DD-PBE0+SOC gives AlPbO3 (P-31m) (on the lattice of AlGeO3) a calculated bandgap of 2.8 eV.
DFT (LDA) gives SrAuSb (F-43m) a calculated bandgap of 0.0 eV.
HISS+SOC gives Sc2SnSe4 (C2/m) a calculated bandgap of 0.9 eV.
DFT-r2SCAN gives BaSrIrGa (R3m) a calculated bandgap of 0.0 eV.
vdW-DF2 gives CaS3 (Aea2) a calculated bandgap of 0.8 eV.
DFT-HSE06 gives Mg2Cd4S3Se3 (P3m1) (at 3 GPa) a calculated bandgap of 2.2 eV.
HISS gives ZrPd2In (Fm-3m) a calculated bandgap of 0.0 eV. Experiment gives it a band gap of 0 eV (Heusler, a metal, no gap).
rev-vdW-DF2 gives Ba2Br5 (Ibam) (under biaxial strain of -2.25% in the (001) plane) a calculated bandgap of 0.0 eV.
r2SCAN+D3(BJ)-ATM predicts that Mg3SSe2 (P3m1) has a calculated bandgap of 3.5 eV.
HISS predicts that LiCuGa2Se4 (I-4) (uniaxial strain ε = -0.75% along [110]) has a calculated bandgap of 2.6 eV.
DFT-HSE06 predicts that Ca3Al4Ga2 (P-62m) has a calculated bandgap of 0.0 eV.
DFT-HSE06 gives MoPt3 (Pmmm) a calculated bandgap of 0.0 eV.
r2SCAN+D3(BJ)-ATM predicts that YScGe2O7 (C2) has a calculated bandgap of 4.8 eV.
GAM predicts that CuSnBi (F-43m) (at 3 GPa) has a calculated bandgap of 0.0 eV.
PBE0 gives NaAlAsH (P63mc) a calculated bandgap of 3.5 eV.
DFT-HSE06 predicts that L12 NbRh3 has a calculated bandgap of 0.0 eV.
DFT-PBEsol predicts that Zr7TiC2N2 (Imm2) has a calculated bandgap of 0.0 eV.
evGW0@r2SCAN predicts that CsBr3 (P-1) has a calculated bandgap of 4.6 eV.
HSE06+D3 predicts that InGaSTe (P1) has a calculated bandgap of 1.4 eV.
DD-r2SCANH gives CdMg2STe2 (C222) a calculated bandgap of 1.9 eV.
mBEEF gives Cu2SiO3 (Cmc21) (under biaxial strain of +1.6% in the (100) plane) a calculated bandgap of 1.4 eV.
rSCAN gives TaWMo4 (P-3m1) a calculated bandgap of 0.0 eV.
DFT-r2SCAN gives WMoRu2 (Pmmm) (at the lattice parameters of WMoPt2) a calculated bandgap of 0.0 eV.
DFT-HSE06 predicts that RbPtO6Cl (P312) has a calculated bandgap of 3.5 eV.